DFT results

compound & system & method & remark & result \\
\hline
α-cristobalite SiO$_2$(101) slab with single (Q3) silanols at a coverage of 4.9 nm⁻² & surface O atom (bonded to H and Si, and to Mg of the adsorbate; 0.2 Å above the adsorbate-free surface's top heavy atom) beside intact adsorbed MgCp2, adsorption density 0.61 nm⁻² & PBEsol ΔSCF on r2SCAN+rVV10 geometries & its lab check passed, but had no case like this; partly dissociated, with a bond stretched by over 18% & core-level O 1s binding energy (from the vacuum level of the adsorbate-free surface, calibrated to one measured line) 538.78 eV; core-level O 1s binding-energy shift (relative to the substrate's own line) 0.84 eV \\
OH-terminated amorphous Al$_2$O$_3$ (7.2 OH nm⁻²) & surface O atom (bonded to H and Al, and to B of the adsorbate; 0.5 Å below the adsorbate-free surface's top heavy atom) beside reacted B2H6 (rearranged), adsorption density 0.90 nm⁻² & r2SCAN ΔSCF on r2SCAN+rVV10 geometries & its lab check passed, but had no case like this; one small patch, and a learned potential made the glass; the surface is metastable, as it has a lower form; other products may be lower & core-level O 1s binding energy (from the vacuum level of the adsorbate-free surface, calibrated to one measured line) 538.80 eV; core-level O 1s binding-energy shift (relative to the substrate's own line) 2.76 eV; initial-state part of the O 1s shift (relative to the substrate's own line) 1.79 eV; final-state (screening) part of the O 1s shift (relative to the substrate's own line) 0.97 eV \\
bare amorphous InGaZnO4 & surface O atom (bonded to Ga, Zn and In, and to Ga of the adsorbate; 1.7 Å below the adsorbate-free surface's top heavy atom) beside intact adsorbed GaCl3, coverage 0.86 per nm² & r2SCAN ΔSCF on r2SCAN+rVV10 geometries & its lab check passed, but had no case like this; one small patch, and a learned potential made the glass; partly dissociated, with a bond stretched by over 18% & core-level O 1s binding energy (from the vacuum level of the adsorbate-free surface, calibrated to one measured line) 536.73 eV; core-level O 1s binding-energy shift (relative to the substrate's own line) 0.69 eV; initial-state part of the O 1s shift (relative to the substrate's own line) 0.70 eV; final-state (screening) part of the O 1s shift (relative to the substrate's own line) -0.01 eV \\
hydroxylated m-HfO$_2$(-111) slab with 2.3 singly coordinated and 2.3 bridge-bonded OH groups per nm² of surface & surface O atom (bonded to 3 Hf, and to Zn of the adsorbate; 1.6 Å below the adsorbate-free surface's top heavy atom) beside intact adsorbed ZnEt2, adsorption density 0.76 nm⁻² & r2SCAN ΔSCF on r2SCAN+rVV10 geometries & its lab check passed, but had no case like this & core-level O 1s binding energy (from the vacuum level of the adsorbate-free surface, calibrated to one measured line) 534.95 eV; core-level O 1s binding-energy shift (relative to the substrate's own line) -0.25 eV; initial-state part of the O 1s shift (relative to the substrate's own line) -0.26 eV; final-state (screening) part of the O 1s shift (relative to the substrate's own line) 0.01 eV \\
(0001) face of ruthenium with 25% of its hcp hollows filled by oxygen in a 2×2 superstructure & O atom (in CO; bonded to C) of reacted Cr(CO)6 (split into C5CrO5 (on Ru) and CO (on Ru)), adsorption density 0.99 nm⁻² & PBEsol ΔSCF on r2SCAN+rVV10 geometries & its lab check passed, but had no case like this; other products may be lower & core-level O 1s binding energy (from the Fermi level, calibrated to one measured line) 531.79 eV \\
(OH + H)/Si(100)-(2×1) (one pair per dimer, all OH on one side of the row) & O atom (bonded to 2 Si of the surface) of reacted RuO4 (split into O2Ru (on Si) and 2 × O (on Si)), adsorption density 0.85 nm⁻² & r2SCAN ΔSCF on r2SCAN+rVV10 geometries & its lab check passed, but had no case like this; other products may be lower & core-level O 1s binding energy (from the vacuum level of the adsorbate-free surface, calibrated to one measured line) 535.62 eV \\
amorphous SiO$_2$ layer contacted on both sides by Pt(111) & O atom (bonded to 2 Si at 1.62 to 1.64 Å with an angle of 132°; 3.7 Å into the amorphous SiO2 from the electrode's outer plane) in a stack & r2SCAN ΔSCF & atoms' shifts narrowly missed their lab check; one small model of the interface; the stack has a lower, rebuilt form; the oxide's binding energies are probably too high & core-level O 1s binding energy (from the Fermi level, calibrated to one measured line) 531.67 eV \\
bare RuAl (110) substrate & O atom (bonded to C, and to Al and Ru of the surface) of intact adsorbed HCHO, adsorption density 1.00 nm⁻² & r2SCAN ΔSCF on r2SCAN+rVV10 geometries & its lab check passed, but had no case like this & core-level O 1s binding energy (from the Fermi level, calibrated to one measured line) 531.12 eV \\